First-principles data

r²SCAN+rVV10 run on monoclinic Y4Bi2AsS (No. 10) finished: Y–As nearest-neighbor distance = 2.89 Å, Y–S nearest-neighbor distance = 2.90 Å, Y–Bi nearest-neighbor distance = 3.08 Å